First-principles data

crystal & case & functional & r(Pt–C) of the scissile bond [angstrom] & bond order (Mayer) of the Pt–C bond broken on going from reactants to products & r(Al–Cl) of the scissile bond [angstrom] & bond order (Mayer) of the Al–Cl bond broken on going from reactants to products & Pt–Cl separation for the bond created by the reaction [angstrom] & MBO(Pt–Cl) for the bond formed during the reaction \\
\hline
reactant complex of the gas-phase ligand exchange Pt(MeCp)(CH3)3 + AlCl3 → Pt(CH3)3Cl + Al(MeCp)Cl2 & in the singlet electronic state & ωB97X-D3(BJ) & 2.33 & 1.11 & 2.11 & 1.16 & 5.25 & 0.00 \\